InGaZnO4 in the amorphous phase, O atom (bonded to 3 In, 1 Ga and 1 Zn; 2.63 Å from the defect) at interstitial H (charge -1; as H on metal; nearest metals Zn at 1.7 Å, In at 1.9 Å, Zn at 2.4 Å, In at 3.1 Å and Ga at 3.5 Å) by r2SCAN (remark: such values missed their lab check; a learned potential made the glass; usually not the lowest form at this charge) -> oxygen-17 quadrupolar coupling C_Q -1.27 MHz, asymmetry parameter of the nuclear quadrupole interaction 0.53